According to rigid-ion Morse (force field), BaSrO2 in P-6m2 (+1% uniaxial strain along [11-20]) has a volume of 19 A^3/atom.